Calculated properties

* K2TlCd2F7 (I4/mmm): r2SCAN mean K Bader volume 20.8 Å^3, mean Tl Bader volume 28.4 Å^3, mean Cd Bader volume 13.5 Å^3, mean F Bader volume 16.1 Å^3
* HfZrAu2Ga2 (P-6m2): r2SCAN modulus of rigidity (G) 72.5 GPa, Young's modulus 186 GPa, transverse contraction ratio 0.28, crystal density 12.1 g/cm3, bulk modulus of elasticity 139 GPa, universal anisotropic index 0.17